Calculated properties

Ru(PF3)4* on mixed Ru/Si-terminated RuSi(110) (CsCl structure)
functional: optB88-vdW//rev-vdW-DF2
remark: the same calculation in rev-vdW-DF2 missed its lab check
formation energy (against Ru(s), HF(g), PH3(g) and H2(g)): -9.55 eV

ZrB2 (P6/mmm), neutral Zr vacancy
functional: optB86b-vdW on r2SCAN geometries
remark: not checked against measurements; may not be converged with the cell's size
formation energy (against bulk Zr): 5.39 eV

interstitial O in amorphous Ga-Zn oxide (Ga:Zn = 1:2), at a site where it rests at charge 0 as a peroxide ion, with O bonded to Ga at 1.95 Å, Zn at 2.07 Å, Zn at 2.25 Å, and O bonded to Zn at 2.07 Å, Zn at 2.09 Å, Fermi level at the conduction band minimum, against ½O2
functional: DFT-r2SCAN
remark: a learned potential made the glass; not checked against measurements, and a related check on crystals missed; one site in one model
formation energy (charge 0): 0.60 eV
formation energy (charge -2): -1.86 eV

N2 molecule at an interstitial site in amorphous InGaZnO with an In:Ga:Zn ratio of 2:1:2, mean over sites beside voids, Fermi level at the conduction band minimum, against N2 gas
functional: HISS
remark: a learned potential made the glass; not checked against measurements; without dispersion
formation energy (charge 0): 1.12 eV

N on O's site in amorphous In-Ga-Zn oxide (In:Ga:Zn = 3:1:1), at an O site originally bonded to Ga at 1.87 Å, In at 2.18 Å, In at 2.25 Å, In at 2.30 Å, Fermi level at the conduction band minimum, against ½N2 and ½O2
functional: HISS
remark: a learned potential made the glass; not checked against measurements, and a related check on crystals missed; one site in one model
formation energy (charge +1): 6.54 eV
formation energy (charge -1): 3.75 eV

O vacancy in the vicinity of the a-InGaZn4O7/a-Al2O3 interface, 3.9 Å into the amorphous Al2O3 from interface 2, at a site bonded to 4 Al, Fermi level at the VBM of amorphous InGaZn4O7, against O2 molecules
functional: HISS
remark: one site in one model; a nearby site is lower; a lower state of another sort isn't counted; a lower structure may be missing; not checked against measurements
formation energy (charge +2): -2.30 eV

H interstitial in an amorphous In-Zn mixed oxide (In:Zn = 1:2 by moles of metal), mean over sites, Fermi level at the conduction band minimum, against ½H2
functional: HSE06 (relaxed in HSE06)
remark: a learned potential made the glass; not checked against measurements; some of its traps are shallow in r2SCAN, and may ionise in a larger cell
formation energy (charge -1): 0.85 eV
formation energy (charge -1, counting only the hydride at -1): 1.23 eV

oxygen adatom on the (110) face of molybdenum with a pre-existing C5H5 adlayer of 1.7 rings per nm², 1.75 nm² cell
functional: rev-vdW-DF2
remark: this method missed its lab check on clean surfaces
formation energy (against H2O(g) and H2(g)): -1.83 eV

V_O centre in the near-interface region of the Al2O3/4H-SiC(0001) system, 3.4 Å into the amorphous Al2O3 from interface 1, the Si face, (0001), of 4H-SiC against Al2O3, at a site bonded to 3 Al, Fermi level at the VBM of 4H-SiC, against O2 molecules
functional: DFT-HSE06
remark: one site in one model; includes a wider rearrangement of the stack; not converged with the cell's size; a lower structure may be missing; not checked against measurements
formation energy (charge +2): 2.46 eV

one added water molecule (whole or as two hydroxyls) in amorphous In-Ga-Zn oxide (In:Ga:Zn = 1:2:1), at a site beside a void where it rests at charge 0 as two hydroxyls, with O bonded to Ga at 1.88 Å, In at 2.18 Å, and O bonded to Ga at 1.90 Å, In at 2.33 Å, Fermi level at the conduction band minimum, against water vapour
functional: DFT-HSE06
remark: a learned potential made the glass; not checked against measurements, and a related check on crystals missed; without dispersion; one site in one model
formation energy (charge 0): -0.99 eV

Ru(cyclo[CCHCHCHCH]) adsorbed on Ru(0001) precovered with 3.9 N per nm², 1.02 nm² cell
functional: r2SCAN+rVV10//rev-vdW-DF2
remark: the same calculation in rev-vdW-DF2 missed its lab check on clean surfaces; the layer rearranges into a higher form than its reference, and a lower one may exist; the search may have missed a lower arrangement of the layer
formation energy (against Ru(s), CH4(g) and H2(g)): 6.76 eV

CH3CH(CH)CH3* on Al/Co-terminated CoAl(110)
functional: RPBE//rev-vdW-DF2
remark: the same calculation in rev-vdW-DF2 missed its lab check; some starts fell apart, so it may be short-lived
formation energy (against CH4(g) and H2(g)): 3.58 eV

Cl on O's site in amorphous In-Ga oxide (In:Ga = 1:1), mean over sites, Fermi level at the conduction band minimum, against ½Cl2 and ½O2
functional: HISS
remark: a learned potential made the glass; not checked against measurements
formation energy (charge +1): 2.56 eV

adsorbed SiH2CH3 on Ni(111)
functional: r2SCAN+rVV10//rev-vdW-DF2
remark: the same calculation in rev-vdW-DF2 missed its lab check
formation energy (against CH4(g), SiH4(g) and H2(g)): -1.77 eV

Ni(acac) adsorbed on Al/Ni-terminated NiAl(110), acac: acetylacetonate
functional: r2SCAN+rVV10//rev-vdW-DF2
remark: the same calculation in rev-vdW-DF2 missed its lab check
formation energy (against Ni(s), CH4(g), H2O(g) and H2(g)): 5.19 eV

interstitial O in amorphous InGaZnO4 (cooling rate of 270 × 10¹² K/s), at a site where it rests at charge 0 as a peroxide ion, with O bonded to Ga at 1.98 Å, Ga at 2.12 Å, and O bonded to In at 2.09 Å, In at 2.22 Å, Fermi level at the conduction band minimum, against ½O2
functional: DD-PBE0
remark: a learned potential made the glass; not checked against measurements, and a related check on crystals missed; one site in one model
formation energy (charge 0): 0.87 eV
formation energy (charge -2): -2.47 eV

cyclo-[C(CH2CH3)CH2CH2CH2CH2] on Al-terminated RuAl(100)
functional: RPBE//rev-vdW-DF2
remark: the same calculation in rev-vdW-DF2 missed its lab check
formation energy (against CH4(g) and H2(g)): 6.51 eV

PH2 adsorbed on Ni/Si-terminated NiSi(010) (axes b < a < c)
functional: r2SCAN+rVV10//rev-vdW-DF2
remark: the same calculation in rev-vdW-DF2 missed its lab check
formation energy (against PH3(g) and H2(g)): -1.44 eV

CHNH2 adsorbed on N/Ti-terminated TiN(100)
functional: optB88-vdW//rev-vdW-DF2
remark: the same calculation in rev-vdW-DF2 missed its lab check
formation energy (against CH4(g), NH3(g) and H2(g)): 1.79 eV

adsorbed CH3N(CH3)CH2C(CH3)(O)O on Cu(111)
functional: RPBE//rev-vdW-DF2
remark: the same calculation in rev-vdW-DF2 missed its lab check
formation energy (against CH4(g), NH3(g), H2O(g) and H2(g)): 7.83 eV

Cl_O in amorphous In-Ga-Zn-O (In:Ga:Zn = 2:2:1), at an O site originally bonded to Ga at 1.82 Å, Ga at 1.86 Å, Zn at 1.95 Å, Fermi level at the conduction band minimum, against ½Cl2 and ½O2
functional: DD-PBE0
remark: a learned potential made the glass; not checked against measurements; one site in one model
formation energy (charge +1): 2.44 eV

O2 molecule at an interstitial site in amorphous InGaZnO with an In:Ga:Zn ratio of 4:1:1, at a site beside a void where it rests at charge 0 as a triplet O2 molecule, with O bonded to In at 2.49 Å, and O bonded to no metal, Fermi level at the conduction band minimum, against O2 gas
functional: HSE06 (relaxed in HSE06)
remark: a learned potential made the glass; not checked against measurements, and a related check on crystals missed; without dispersion; one site in one model
formation energy (charge -2): 0.19 eV

CCHCHC on N/Rh(111) at an N precoverage of 4.0 atoms/nm², 1.01 nm² cell
functional: r2SCAN+rVV10//rev-vdW-DF2
remark: the same calculation in rev-vdW-DF2 missed its lab check on clean surfaces; the slab's lower magnetic state isn't used
formation energy (against CH4(g) and H2(g)): 5.10 eV
change in adsorption energy from the clean surface (positive if weaker): 0.77 eV

O interstitial in an amorphous In-Ga mixed oxide (In:Ga = 3:1 by moles of metal), at a site where it rests at charge 0 as a peroxide ion, with O bonded to In at 2.12 Å, In at 2.24 Å, and O bonded to In at 2.20 Å, In at 2.28 Å, Fermi level at the conduction band minimum, against ½O2
functional: DD-PBE0
remark: a learned potential made the glass; not checked against measurements, and a related check on crystals missed; a single hole may be bound too weakly; one site in one model
formation energy (charge -1): 0.56 eV

W self-adatom on the (111) face of BCC W, in a larger cell of 135 sites, ideal cut
functional: RPBE
remark: not checked against measurements; this ideal face wouldn't be stable in equilibrium
formation energy (against the bulk): 0.21 eV

single oxygen vacancy near the interface between (100)-oriented orthorhombic Hf0.5Zr0.5O2 and the amorphous SiO2 beneath it, 1.8 Å into the orthorhombic Hf0.5Zr0.5O2 from interface 2, at a site bonded to 1 Hf + 2 Zr, Fermi level at the VBM of orthorhombic Hf0.5Zr0.5O2, against O2 molecules
functional: HISS
remark: one site in one model; not converged with the cell's size; not checked against measurements
formation energy (charge +2): -2.31 eV

N_O in amorphous In-Ga-Zn-O (In:Ga:Zn = 3:1:2), at an O site originally bonded to Ga at 1.88 Å, Zn at 1.98 Å, In at 2.11 Å, In at 2.27 Å, Fermi level at the conduction band minimum, against ½N2 and ½O2
functional: DFT-r2SCAN
remark: a learned potential made the glass; not checked against measurements, and a related check on crystals missed; a single hole may be bound too weakly; one site in one model; may include the glass's own relaxation; a lower form of another sort isn't counted
formation energy (charge 0): 4.76 eV

F on O's site in amorphous In-Ga-Zn oxide (In:Ga:Zn = 1:1:2), at an O site originally bonded to Ga at 1.90 Å, Zn at 2.08 Å, In at 2.09 Å, Zn at 2.25 Å, Fermi level at the conduction band minimum, against ½F2 and ½O2
functional: DFT-r2SCAN
remark: a learned potential made the glass; not checked against measurements; one site in one model; includes a lasting rearrangement of the glass
formation energy (charge +1): -0.73 eV

adsorbed CCOH on Ir(211)
functional: optB88-vdW//rev-vdW-DF2
remark: the same calculation in rev-vdW-DF2 missed its lab check
formation energy (against CH4(g), H2O(g) and H2(g)): 2.12 eV

one H substituting for O in amorphous In-Ga-Zn oxide (In:Ga:Zn = 2:1:3), mean over sites, Fermi level at the conduction band minimum, against ½O2 and ½H2
functional: HISS
remark: a learned potential made the glass; not checked against measurements
formation energy (charge +1): 3.46 eV

near-interfacial H_i defect in an a-ZrO2/a-Al2O3 stack, 1.7 Å into the amorphous Al2O3 from interface 1, bonded to 1 O at charge +1, bonded to 1 Al at charge -1, Fermi level at the VBM of amorphous ZrO2, against H2 molecules
functional: DFT-HSE06
remark: one site in one model; not checked against measurements
formation energy (charge +1): -3.24 eV
formation energy (charge -1): 4.39 eV

C2 on the Si-terminated (111) surface of CoSi2
functional: optB88-vdW//rev-vdW-DF2
remark: the same calculation in rev-vdW-DF2 missed its lab check
formation energy (against CH4(g) and H2(g)): 4.05 eV